1. methyl-terminated OSG (SiCOH) with Me/Si = 1.0 (Si$_{22}$C$_{22}$O$_{33}$H$_{66}$ cell), one triplet O2 molecule, bottleneck of one cell, d(center–nearest atom) = 1.19 Å in the unperturbed host, guest–host d$_{min}$ = 2.53 Å for O···H: r2SCAN+rVV10 (remark: not checked against measurements; the glass is a bond-switching model; the search can miss sites where the gas takes an electron or reacts; what the saddle joins is unconfirmed; one of the path's saddles is unconfirmed, so the barrier may be too low; the top is approximate, as no saddle converged) permeation barrier (highest point on the lowest-barrier path through the glass, relative to the free gas) 0.07 eV, energy barrier for diffusion along the easiest path through the glass (highest point minus lowest-energy site) 0.29 eV, permeation-barrier zero-point correction ΔE$_{ZPE}$ 0.02 eV